Computed values

Crystal & Symmetry & Case & Functional & Remark & Result \\
\hline
gaseous aluminium triiodide (AlI3) & - & Al atom (bonded to 3 I), isolated molecule & PBEsol ΔSCF on r²SCAN+rVV10 geometries & its lab check passed, but lacked some of these elements & Al 2p3/2 XPS peak shift in binding energy, referenced to Al with 3 bonded Cl neighbours in AlCl3 vapour -0.90 eV \\
gas-phase dissociative ionization e⁻ + IrCp(OH2) → IrCp + H2O⁺ + 2 e⁻ & - & - & B2GP-PLYP-D3(BJ)//ωB97X-D3(BJ) & not checked against measurements; a ground state's spin is unsure & thermochemical threshold E_th(0 K) 13.39 eV \\
the gas-phase dissociative ionization e⁻ + SiHFI → SiFI⁺ + H + 2 e⁻ & - & - & ωB97M-V//ωB97X-D3(BJ) & not checked against measurements & thermochemical threshold E_th(0 K) 11.27 eV \\
bare alpha-Al2O3 (0001) & - & surface Al atom (bonded to 3 O, and to C of the adsorbate; 0.6 Å above the adsorbate-free surface's top heavy atom) beside reacted ZnMe2 (split into CH3Zn (on O) and CH3 (on Al)), coverage 0.73 per nm² & r²SCAN+rVV10 & other products may be lower & smallest bond length d(Al–O) 1.75 angstrom; longest Al–O bond 1.84 angstrom; length of the Al-C bond to the adsorbed species 1.96 angstrom \\
V-doped 2H-MoSe2 (P63/mmc, 12.5% of Mo sites substituted, 2.0×10²¹ cm⁻³) & - & bulk layered crystal, periodic array of neutral dopants, at the undoped r2SCAN+rVV10 lattice, no spin-orbit coupling & r²SCAN on r²SCAN+rVV10 geometries & not checked against measurements & distance of the Fermi level below the top of the valence band when as many holes are added to the undoped host's rigid bands 0.466 eV; rigid-band density of states at the Fermi level of the undoped host at the same hole concentration 1.3e+22 per eV per cm³ \\
HfO2 (hafnium oxide) & Pca2_1, No. 29 & O vacancy adjacent to H in an interstitial position, in its lowest form at each charge & HSE06 & not checked against measurements & E_f(strained) − E_f(unstrained) for q = -3 at E_F = E_VBM, hydrostatic ΔV/V_0 = -1.5% 144 meV; E_f(strained) − E_f(unstrained) for q = -3 at E_F = E_VBM, hydrostatic ΔV/V_0 = +1.5% -133 meV; E_form(ε_biax = -2%) − E_form(ε_biax = 0), (001) plane, q = -3, E_F = E_V -79 meV; E_form(ε_biax = +2%) − E_form(ε_biax = 0), (001) plane, q = -3, E_F = E_V -78 meV; change in defect formation energy at -1% strain under uniaxial stress along [100], charge state -3, Fermi level at the VBM -77 meV; change in defect formation energy at +1% strain under uniaxial stress along [100], charge state -3, Fermi level at the VBM 57 meV \\
GaN(10-10) fully covered by NH2 on the top Ga sites and H on the top N sites, one per site & - & reaction N-H* + SiMe3(NMe2) → N-SiMe3* + HNMe2 (first ligand exchange), 0.99 nm² cell & r²SCAN+rVV10 & - & d(Si-N) of the new bond, product 1.74 angstrom \\
amorphous InGaZnO4 of low density (5.53 g/cm³) & - & Zn atom (bonded to 4 O at 1.86 to 2.06 Å), defect-free, quenched sample 3 & r²SCAN with semicore states & such values missed their lab check; a learned potential made the glass & ⁶⁷Zn quadrupole coupling C_Q (eQV_zz/h) -28.6 MHz \\
initially bare Rh(100), after adsorbing 20.9 O per nm² & - & reaction O(g) → O(surface), 1.15 nm² cell & RPBE//r²SCAN+rVV10 & r2SCAN+rVV10 missed its lab check; a rebuilt layer, which a real surface needn't reach; its electronic state is in doubt; r2SCAN+rVV10's magnetism here may be an artefact; this coverage is unstable against its neighbours, or a lower structure was missed & coverage-averaged reaction energy, 0 → this coverage -3.79 eV \\
bare Ag(111) surface & - & ordered monolayer of the phosphonic acid C18H39O3P (R-PO(OH)2 → RPO3H* + ½ H2, R = octadecyl), 4.63 molecules per nm², 1 per cell & rev-vdW-DF2 & not checked against measurements & reaction energy per molecule relative to the uncoated surface and gas-phase molecules (negative = favorable) -2.48 eV; grafting energy per unit area from the vapour onto the ungrafted surface (negative = favourable) -11.5 eV/nm²; work function of the bare surface 4.77 eV \\
reaction SiHI2* → SiI2* + H* on Ru/Si-terminated CsCl-type RuSi(110) & - & - & harmonic transition-state theory on RPBE//rev-vdW-DF2 & - & log10 k_fwd (s⁻¹) at 200 °C 8.0; log10 k_fwd (s⁻¹) at 300 °C 9.1; log10 k_fwd (s⁻¹) at 400 °C 9.9; 300 °C reverse rate constant per site at unit coverages, log10(k/s⁻¹) 13.1 \\
antipolar orthorhombic (Pbca) Hf0.5Zr0.5O2 doped with 6.25 cat.% Ga, charge-compensated by oxygen vacancies on 1.56% of the O sites & - & clamped to the polar phase's (001) plane at -2% biaxial strain, in its own lowest orientation, one quasi-random Hf15Zr15Ga2O63 cell & PBEsol & not checked against measurements & ΔE relative to the polar Pca2_1 film -28.9 meV per formula unit \\